Computed values

PET-MAD-S 1.6 (machine-learned potential) gives the rubidium cadmium bismuth fluoride RbCdBiF6 (space group P312) a volume of 21 Å3/atom. DFT-PBEsol gives zinc peroxide (ZnO2) (space group Pa-3) (+1% (110) biaxial strain) a lowest zone-center optical phonon frequency (negative if imaginary) of 124.8 cm-1, a mean high-frequency relative permittivity of 4.248 and a direction-averaged n(0) of 2.061. DFT-r2SCAN predicts that the titanium zirconium oxide TiZr3O8 (space group I-42m) has a volume of 11 Å3/atom. DFT-HSE06 gives the Hf-Bi compound HfBi2 (space group P4/nmm) (remark: without LO-TO splitting) a highest optical phonon frequency at Γ of 152 cm-1.